Formula, Symmetry, Functional, Remark, Result
Br1 N1 Zn2, #156, PBE+rVV10L, -, volume 18.2 Å³/atom
cubic Li₃Bi, #225, DFT (PBE), doubtful, mean electronic relative permittivity 13.33